* indium tungsten oxide In2WO6 (P42/mnm), (001) plane strained biaxially by -2%: PBE computed smallest direct gap 1.457 eV